Computed values

Compound	Symmetry	System	Theory	Remark	Result	measured
BiMg7Te8	P-4m2, tetragonal	far configuration	LDA	doubtful: the moment doesn't fit the electron count, so bands are partly filled on this k-mesh	theoretical largest eigenvalue gap in the neighborhood of the Fermi level 1.223 eV; theoretical HOMO-LUMO energy gap ΔE_HL 0.000 eV	-
CdV2Cl6	C2/m, monoclinic	chromium substitutional on vanadium (Cr_V), 1-in-6 replacement	HSE06	not the ground state; doubtful	theoretical largest eigenvalue gap in the neighborhood of the Fermi level 2.732 eV	-
SiO2	P-1	Pb substituting for Si (site 2 of 2), 1 in 12	PBEsol	doubtful	theoretical largest eigenvalue gap in the neighborhood of the Fermi level 3.070 eV	undoped SiO2 (amorphous, fused silica): band gap = 9.0 eV (298 K)
SnGe4O9	C2, monoclinic	neutral interstitial copper atom (Cu_i), supercell size: 28 atoms	DD-r2SCANH	doubtful	theoretical largest eigenvalue gap in the neighborhood of the Fermi level 1.917 eV	-
LiH2AsOF6	Imma, orthorhombic	-	DD-RSH-CAM	-	theoretical largest eigenvalue gap in the neighborhood of the Fermi level 11.82 eV; theoretical HOMO-LUMO energy gap ΔE_HL 11.82 eV	-
Zn4Cd2S3Se3	P3m1, trigonal	phosphorus substitutional on sulfur (P_S) (site 1 of 3), 1-in-12 replacement	HSE06	doubtful: the run may have ended in a false, metastable or unconverged electronic or spin state	theoretical largest eigenvalue gap in the neighborhood of the Fermi level 1.651 eV; net spin magnetisation per cell 0.000 Bohr magnetons; largest local spin magnetic moment μ_spin 0.057 Bohr magnetons	-
Sc2Se2Te	Immm	-	HISS	-	theoretical largest eigenvalue gap in the neighborhood of the Fermi level 1.915 eV; theoretical HOMO-LUMO energy gap ΔE_HL 1.915 eV	-
Cd3LiKO4	Cm, monoclinic	-	DD-RSH-CAM	-	theoretical largest eigenvalue gap in the neighborhood of the Fermi level 3.103 eV; theoretical HOMO-LUMO energy gap ΔE_HL 3.103 eV	-
In8Ca4O15N	P1, triclinic	-	PBE0	doubtful	theoretical largest eigenvalue gap in the neighborhood of the Fermi level 2.697 eV	-
strontium scandate (SrSc2O4)	Fd-3m, cubic	-	r2SCANh	-	theoretical largest eigenvalue gap in the neighborhood of the Fermi level 5.014 eV; theoretical HOMO-LUMO energy gap ΔE_HL 5.014 eV	-
Sn2Hf3S3Se7	P3m1, trigonal	neutral selenium vacancy (V_Se) (site 5 of 7), supercell size: 45 atoms	DSH	-	theoretical largest eigenvalue gap in the neighborhood of the Fermi level 1.323 eV; theoretical HOMO-LUMO energy gap ΔE_HL 1.323 eV	-
OsCsNO3	Pnma, orthorhombic	fluorine substitutional on oxygen (F_O) (3-fold site), 1-in-12 replacement	HSE06	doubtful	theoretical largest eigenvalue gap in the neighborhood of the Fermi level 2.594 eV	-